First-principles data

formula, case, theory, A_iso(¹³C) [MHz], dipolar ¹³C hyperfine coupling constant T (A∥ = a_iso + 2T) [MHz], N↑ − N↓ in the atom's Voronoi cell [electrons]
4H-silicon carbide, "complex formed by a vanadium-for-Si substitution and a P-for-Si substitution, 4H polytype, charge 0, spin 1, on the quasi-cubic site of Si and the quasi-cubic site of Si, about C1 symmetry, nucleus: C with 3 Si at 1.84 to 1.85 Å and 1 V at 2.05 Å, 2.05 Å from the atom with the most spin", DD-PBE0 on HSE06 geometries, -13.2, 0.58, 0.003